Computed values

Formula  Space group  System  Functional  Calculated smallest valence-to-conduction band gap at the same k-point [eV]
monoclinic ordered Mg₀.₅Cd₀.₅Te₀.₇₅Se₀.₂₅  C2  -1.5% biaxial strain in the (001) plane, other dimensions held  PW91  1.655